Calculations on the (110) surface of Al2PAs in I-42d (9.8 Å film) with r2SCAN yield a γ_surf of 0.95 J/m^2.

With vdW-DF, we obtain for orthorhombic La2Ni3(1 1 0) in Cmce, #64 (8.8 Å thick film) (remark: doubtful: it includes the strain energy of another functional's geometry) a γ_surf of 1.24 J/m^2.

Calculations on trigonal SrHfB2C2(11-20) in P-3m1, #164 (4.4 Å thick film) with PBEsol yield a γ_surf of 1.44 J/m^2.

With PET-OMat-S (machine-learned potential), we obtain for the (10-10) surface of ZrNi2Sn in P63/mmc (3.7 Å film) a γ_surf of 2.03 J/m^2.

With PBEsol, we obtain for the (110) surface of Ti3TaNb in C2/m (6.4 Å film) a γ_surf of 2.29 J/m^2.

With HSE06, we obtain for the (1 1 0) surface of tetragonal nickel monoboride (NiB) in I4_1/amd, #141 (6.2 Å thick film) (remark: doubtful: it includes the strain energy of another functional's geometry) a γ_surf of 1.71 J/m^2.

Calculations on hexagonal Zr4RuAlC2(11-20) in P-6m2, #187 (4.9 Å thick film) with HSE06 (remark: doubtful: it includes the strain energy of another functional's geometry) yield a γ_surf of 2.22 J/m^2.

With HSE06, we obtain for the (100) surface of Zr3SiN in Cmcm (6.9 Å film) (remark: doubtful: it includes the strain energy of another functional's geometry) a γ_surf of 2.41 J/m^2.

With r2SCAN, we obtain for the (100) surface of SrPd2GaSn in P4/nmm (4.6 Å film) a γ_surf of 0.83 J/m^2.

With LDA, we obtain for monoclinic ScSe2(0 0 1) in C2/m, #12 (20.9 Å thick film) (remark: doubtful: it includes the strain energy of another functional's geometry) a γ_surf of 0.52 J/m^2.

Calculations on the (010) surface of MgZnO2 in Pmc21 (16.8 Å film) with PBEsol yield a γ_surf of 1.32 J/m^2.

With MS2, we obtain for the (110) surface of BeGeAs2 in I-42d (15.3 Å film) (remark: doubtful: it includes the strain energy of another functional's geometry) a γ_surf of 0.98 J/m^2.

With optB86b-vdW, we obtain for orthorhombic YGe(1 0 0) in Pnma, #62 (15.8 Å thick film) (remark: doubtful: it includes the strain energy of another functional's geometry) a γ_surf of 1.74 J/m^2.

With PBEsol, we obtain for monoclinic Zr2Ti3Si4(0 1 0) in P2_1/c, #14 (13.5 Å thick film) a γ_surf of 2.61 J/m^2.

With HSE06, we obtain for tetragonal Ti2Co2Pd(1 0 0) in P4/mbm, #127 (13.5 Å thick film) (remark: doubtful: it includes the strain energy of another functional's geometry) a γ_surf of 2.22 J/m^2.

Calculations on trigonal CuPd6AuSn4(10-10) in P-3m1, #164 (11.7 Å thick film) with r2SCAN yield a γ_surf of 1.04 J/m^2.

With r2SCAN+SOC, we obtain for rhombohedral MgLaAu4Zn2(10-10) in R-3m, #166 (3.9 Å thick film) (remark: doubtful: it includes the strain energy of another functional's geometry) a γ_surf of 1.02 J/m^2.

Calculations on rhombohedral Co2NiAl(11-20) in R3m, #160 (5.1 Å thick film) with PET-OMat-S (machine-learned potential) yield a γ_surf of 1.91 J/m^2.

Calculations on tetragonal NbRh5In4(1 1 0) in P4/mmm, #123 (8.6 Å thick film) with r2SCAN yield a γ_surf of 1.46 J/m^2.

Calculations on rhombohedral Al5P3AsSb(11-20) in R3m, #160 (8.0 Å thick film) with HSE06 yield a γ_surf of 0.75 J/m^2.

With PET-OMAD-S (machine-learned potential), we obtain for tetragonal Zr6C2N(1 0 1) in P4_2/mnm, #136 (9.5 Å thick film) a γ_surf of 2.34 J/m^2.

With SevenNet-0 (machine-learned potential), we obtain for the (11-20) surface of Zr2TaC2N in P3m1 (6.5 Å film) a γ_surf of 2.41 J/m^2.

Calculations on orthorhombic Ca3Zn(1 0 0) in Pnma, #62 (7.9 Å thick film) with PBEsol yield a γ_surf of 0.55 J/m^2.

Calculations on rhombohedral HfTaCN(11-20) in R-3m, #166 (4.8 Å thick film) with PET-MAD-S 1.6 (machine-learned potential) yield a γ_surf of 3.36 J/m^2.